Computed values

- Cd2ZnTe3 in P3m1, #156: PBE V/N 34 A^3/atom
- Ti3Co3GeSi2 in P-62m, #189, at 3 GPa: LDA V/N 12 A^3/atom